With transition-state theory on r²SCAN+rVV10, we obtain for the reaction MoO2(acac)2 → C10H13MoO6* + H* (by C-H scission; MoO2(acac)2 = bis(acetylacetonato)dioxomolybdenum) at a full inhibitor layer of acetylacetone (enol) (bound by Hacac → C5H7O2* + ½ H2; 2.7 per nm²) on bare W(110) slab (in-plane cell area 1.48 nm², pressure of the gas 10 Pa) (remark: not checked against measurements; with estimated vibrations) a log10 of the prefactor of the reaction from the adsorbed state in s⁻¹ (250 °C) of 8.8 and a log10 of the rate constant of the reaction from the adsorbed state in s⁻¹ (250 °C) of -2.6.
Calculations on the reaction O-H* + MoO2Cl2 → O-MoO2Cl* + HCl at a full inhibitor layer of phenylphosphonic acid (bound by PhPO3H2 + OH* → PC6H6O3* + H2O; 3.4 per nm²) on amorphous SiO2 with 4.1 OH per nm² (1.45 nm² cell, gas at 10 Pa) with transition-state theory on r²SCAN+rVV10 (remark: not checked against measurements; a higher saddle may lie on the way; a surface atom is drawn up, over an unknown barrier; an unconfirmed saddle; one patch of a glass that a learned potential made; the slab has a lower form; with estimated vibrations) yield a log10 of the prefactor of the reaction from the adsorbed state in s⁻¹ (400 °C) of 13.2 and a log10 of the rate constant of the reaction from the adsorbed state in s⁻¹ (400 °C) of -4.4.
Calculations on the reaction MoOCl4 → MoOCl3* + Cl* on aminated (001) facet of monoclinic HfO₂ with bridge sites occupied by NH₂ at 3.8 groups/nm² and OH at 3.8 groups/nm² (in-plane cell area 1.06 nm², pressure of the gas 10 Pa) with transition-state theory on r²SCAN+rVV10 (remark: this method missed its lab check on sticking probabilities; the saddle may be that of another motion; the slab has a lower form) yield a log10 of the prefactor of the reaction from the adsorbed state in s⁻¹ (250 °C) of 12.2 and a log10 of the rate constant of the reaction from the adsorbed state in s⁻¹ (250 °C) of 11.8.
Calculations on the reaction Mo(cht)(CO)3 → Mo(cht)(CO)2* + CO* (Mo(cht)(CO)3 = tricarbonyl(cycloheptatriene)molybdenum) at a full inhibitor layer of pyridine (bound by pyridine → C5H4N* + ½ H2; 4.5 per nm²) on pristine TiN(100) (in-plane cell area 1.78 nm², pressure of the gas 10 Pa) with transition-state theory on r²SCAN+rVV10 (remark: not checked against measurements; from a constrained structure, not a true saddle; its electronic state is in doubt; with estimated vibrations) yield a log10 of the prefactor of the reaction from the adsorbed state in s⁻¹ (250 °C) of 10.8 and a log10 of the rate constant of the reaction from the adsorbed state in s⁻¹ (250 °C) of -52.3.
With transition-state theory on r²SCAN+rVV10, we obtain for the reaction HfI4 → HfI3* + I* at a full inhibitor layer of acetic acid (bound by AcOH → C2H3O2* + ½ H2; 6.7 per nm²), less one molecule per cell, on bare Cu(111) slab (in-plane cell area 1.48 nm², pressure of the gas 10 Pa) (remark: not checked against measurements; from a constrained structure, not a true saddle; the inhibitors move aside, over an unknown barrier; the top may be a constrained point on the way into the layer; with estimated vibrations) a log10 of the prefactor of the reaction from the adsorbed state in s⁻¹ (250 °C) of 13.1, a log10 of the rate constant of the reaction from the adsorbed state in s⁻¹ (250 °C) of 7.8, a log10 of the reverse rate constant in s⁻¹ (250 °C) of -12.4 and a log10 of the reaction probability per collision (250 °C) of -4.1.